Crystal; Space group; System; Method; Remark; Result
BaSrGaNbO6; F-43m; 1 + 1 superlattice; N12; doubtful; hole mass (harmonic mean over directions) 1.306 m_e
Sr3MgSe2S2; P4mm; 2 + 2 superlattice; SCAN+rVV10; -; hole mass (harmonic mean over directions) 0.523 m_e
KNbO3; Amm2; -; mBJ; doubtful; hole mass (harmonic mean over directions) 1.892 m_e
InAl2GaAsPSb2; P1; 1 + 1 superlattice; EV93; -; hole mass (harmonic mean over directions) 0.199 m_e
In2BrCl; Pmmm; 3 + 3 superlattice; HISS; doubtful; hole mass (harmonic mean over directions) 0.305 m_e
RbAlP; C2/m; -; MS1; -; hole mass (harmonic mean over directions) 0.557 m_e
ZnGa2Se2S2; P-42m; 2 + 2 superlattice; HLE17; -; hole mass (harmonic mean over directions) 1.052 m_e
Bi2TaNbO8; P2; 1 + 1 superlattice; PBEsol; -; hole mass (harmonic mean over directions) 0.881 m_e
scandium(III) telluride (Sc2Te3); I41md; -; PBEsol; doubtful; hole mass (harmonic mean over directions) 0.769 m_e
CsRb2Au3As2; R-3m; -; r2SCAN; -; hole mass (harmonic mean over directions) 0.621 m_e
BeAlGaTe4; P1; 2 + 2 superlattice; PBEsol; -; hole mass (harmonic mean over directions) 0.250 m_e
ScInN2; P-421m; 2 + 2 superlattice; GAM; doubtful; hole mass (harmonic mean over directions) 1.752 m_e
Ba2ZrTiO6; P4mm; 2 + 2 superlattice; r2SCAN; doubtful; hole mass (harmonic mean over directions) 1.544 m_e
Ag4Si2TeSSe4; Pmc21; 2 + 2 superlattice; PBEsol; doubtful: the gap is so narrow that the bands may be inverted; hole mass (harmonic mean over directions) 0.533 m_e
scandium mononitride (ScN); P42/mnm; -; r2SCAN; -; "hole mass (harmonic mean over directions) 1.842 m_e; median energy of the optical transitions 6.191 eV"
Cd4MgHgSe4Te2; Pmm2; 1 + 1 superlattice; PBEsol; doubtful: the gap is so narrow that the bands may be inverted; hole mass (harmonic mean over directions) 0.139 m_e
Pt2SnGeO2; Pc; 1 + 1 superlattice; r2SCAN; doubtful; hole mass (harmonic mean over directions) 0.950 m_e
Rb2Pt3S4; Fmmm; -; optB88-vdW; -; hole mass (harmonic mean over directions) 0.916 m_e
RbAlAsH; R3m; -; TASK; doubtful; hole mass (harmonic mean over directions) 0.441 m_e
tin(IV) selenide (SnSe2); I-42d; -; r2SCAN; -; hole mass (harmonic mean over directions) 0.501 m_e
MgAlGaSe4; P222; 3 + 3 superlattice; TM; doubtful; hole mass (harmonic mean over directions) 1.165 m_e
HfTiFe3As2; R3m; 1 + 1 superlattice; r2SCAN; -; hole mass (harmonic mean over directions) 0.476 m_e
Na2SrSeS; P-3m1; 4 + 4 superlattice; HSE06; -; hole mass (harmonic mean over directions) 0.835 m_e
LaLuO3; P2/c; 2 + 2 superlattice; PBEsol; doubtful; hole mass (harmonic mean over directions) 2.078 m_e